First-principles data

MACE-MPA-0 (machine-learned potential) gives HfNbTi2O8 (space group P-4m2) a V/N of 11 Å^3/atom. PBE+D3(BJ) predicts that Hf2Zr2SnS10 (space group P-3m1) (under biaxial strain of +1.5% in the (0001) plane) has a lattice parameter a of 3.682 Å, a c-axis length of 28.52 Å, a density of 4.854 g/cc, a mean nearest-neighbour distance of 2.566 Å, a shortest Hf nearest-neighbour distance of 2.558 Å and a longest Hf–neighbour distance in the first coordination sphere of 2.558 Å. DFT-PBE gives TiMo3N4 (space group P-6m2) (+2% biaxial strain in the (11-20) plane) a mean density of states in a window of roughly ±0.2 eV centred on EF of 0.458 states/eV per atom, a strain energy Es of 16.68 meV/atom and an avg. in-plane stress (+ = tension) of 13.23 GPa. revPBE+D3(BJ) predicts that Cu2ZnO4 (space group I41/amd) (remark: doubtful: the gap is so narrow that the bands may be crossed or inverted) has a calculated direct band gap of 0.295 eV. GFN1-xTB (tight binding) gives ordered Sn0.2Ge0.2Si0.6 (space group R3m) (under biaxial strain of -1% in the (0001) plane) a V/N of 24 Å^3/atom. WC predicts that an ultrathin sheet of ordered Sn0.5Ge0.5O (uniaxial strain of +1.2% parallel to the shortest primitive vector) has an EA of 2.5 eV. DFT-PBEsol gives PbTiO3 (space group R3m) (ε_[0001] = +2%, uniaxial) a strain energy Es of 2.384 meV/atom and a uniaxial stress (tension positive) of 3.386 GPa. DFT-PBEsol predicts that tetragonal perovskite SrTaNO2 (under biaxial strain of -1.2% in the (001) plane) has an out-of-plane strain ε⊥ for the (001) orientation of 0.582 %. PET-OMat-S (machine-learned potential) gives CoGe3 (space group P42/mnm) a ΔEf of 0.1 eV per atom. rev-vdW-DF2 gives SnVMoSe6 (space group P3m1) a V/N of 22 Å^3/atom. SevenNet-0 (machine-learned potential) predicts that W2NbC3 (space group P-3m1) (remark: doubtful: it relaxed to a cell whose proportions differ from the given one's by over 8%) has a V/N of 11 Å^3/atom. rev-vdW-DF2 predicts that Pb3GeSe4 (space group Cm) (at a pressure of 3 GPa) has a conduction-band effective mass of 0.17 m_0. PBEsol+D3 predicts that wurtzite GaAs (under biaxial strain of -3% in the (0001) plane) has a strain energy Es of 23.14 meV/atom and an avg. in-plane stress (+ = tension) of -5.691 GPa. DFT (r2SCAN) gives HfGeSi2O8 (space group P2) a density of 5.888 g/cc and a mean nearest-neighbour distance of 1.812 Å. DFT (r2SCAN) gives ordered Ta0.75Nb0.25NO (space group Cm) (under biaxial strain of -2% in the (100) plane) a calculated direct band gap of 2.569 eV. DFT-PBEsol predicts that TaNbCN (space group P3m1) has a mean density of states in a window of roughly ±0.2 eV centred on EF of 0.397 states/eV per atom and an average electron speed at the Fermi level of 4.621 10⁵ m/s.